Calculated properties

| crystal | system | functional | remark | quadrupole coupling C_Q of ¹⁷O [MHz] |
|---|---|---|---|---|
| amorphous InGaZnO4 of low density (4.75 g/cm³) | O atom (bonded to 1 In, 1 Ga and 1 Zn; 3.71 Å from the defect) at an O vacancy (charge +2; the missing O was bonded to 2 In and 1 Ga; nearest metals Ga at 1.7 Å, In at 2.5 Å, In at 2.7 Å, Zn at 3.1 Å and In at 3.4 Å) | HSE06 on r2SCAN geometries | such values missed their lab check; a learned potential made the glass | 6.32 |